Simulation summary

* oxygen vacancy with incorporated nitrogen near the interface between amorphous SiO₂ and the amorphous InGaZnO₄ beneath it, 3.3 Å into the amorphous InGaZnO4 from interface 1: HISS (remark: one site in one model; a metastable level in HSE06; the glass itself may hold the carrier; the passivant doesn't stay bonded at the defect; includes a wider rearrangement of the stack; an unsure charge correction; its depth differs with its charge; the same calculation in HSE06 missed its lab check) (+4/+3) charge transition level above the a-InGaZnO₄ VBM 3.08 eV